At the r²SCAN with HSE06 band edges level, a Mg vacancy defect in GaMg2AgS4 in I-42m (in the growth limit that most favours this defect) (remark: further charges may be stable) shows a formation energy with Fermi level in mid gap of 1.58 eV.
At the r²SCAN with HSE06 band edges level, interstitial Cu in alpha-SrCN2 in Pnma (in the growth that favours it most) shows a formation energy with Fermi level in mid gap of 2.40 eV.